crystal & space group & system & theory & result \\
\hline
hexagonal bismuth selenobromide & P63mc & +2.25% biaxial strain in the (0001) plane & HSE06+D3 & frequency of the lowest Γ-point optical mode (negative values denote imaginary frequencies) 16.19 cm⁻¹ \\
monoclinic Al4Sc3YSi4 & Cm & - & HSE & computed energy gap 0.00 eV \\